Calculated properties

compound	space group	method	E_vac − E_F [eV]
tetragonal Al2Ga3Sc (1 1 3)	#123	r2SCAN	4.21
trigonal Pd7Fe2 (0001)	#162	r2SCAN	4.85